Computed values

At the ensemble Monte Carlo (on r²SCAN's valleys corrected by HSE06) level, InScS₃ (space group No. 36) (remark: still rising where the simulation ends) shows a maximum drift velocity of electrons of 0.464 10⁷ cm/s.

At the r2SCAN level, Ga₆Fe₆Ca (space group No. 71) shows a bulk modulus of 110 GPa.

At the r2SCAN level, YZr (space group Pbcm) shows a volume of 28.5 Å³ per atom.

At the r²SCANh level, rock-salt BaO (space group No. 225) shows a theoretical least direct gap of 3.11 eV, a theoretical band gap with spin-orbit coupling of 3.07 eV, a density of 6.01 g/cm³ and an energy above competing phases of -520 meV/atom. Measurements on it find a smallest direct gap of 3.98 eV (NaCl type, single crystal, 2 K, direct gap at X point), a band gap of 4.2 eV (single crystal) and a density of 5.992 g/cm³.